Computed values

- diamond cubic Si in #227, Cl substitutional, charge +2, spin 1/2, about C2v symmetry, nucleus: Si with 4 Si at 2.35 to 2.37 Å, 3.54 Å from the atom with the most spin, mean of 4 alike: r²SCAN on HSE06 geometries site spin magnetisation (Voronoi-cell integration) 0.010 electrons
- monoclinic HfO2 in #14, Fe interstitial defect, charge -1, spin 1/2, about C1 symmetry, nucleus: Hf with 7 O at 2.04 to 2.25 Å, 4.43 Å from the atom with the most spin: r²SCAN on HSE06 geometries site spin magnetisation (Voronoi-cell integration) 0.006 electrons
- 4H-SiC in #186, Cr dopant on a Si site, 4H polytype, charge -2, spin 2, on the quasi-cubic site of Si, about C3v symmetry, nucleus: Cr with 4 C at 2.05 to 2.07 Å, part of the defect and with the most spin: HSE06 site spin magnetisation (Voronoi-cell integration) 3.396 electrons, l = 0 projected spin population in the atom's PAW sphere 0.032 electrons, p-projected spin magnetization within the atom's PAW sphere 0.068 electrons, d-orbital spin population in the atom's PAW sphere 3.158 electrons
- α-quartz SiO2 in #154, vanadium dopant on a Si site, charge 0, spin 1/2, about C2 symmetry, nucleus: Si with 4 O at 1.61 to 1.62 Å, 3.14 Å from the atom with the most spin, mean of 2 alike: DD-PBE0 on HSE06 geometries site spin magnetisation (Voronoi-cell integration) 0.003 electrons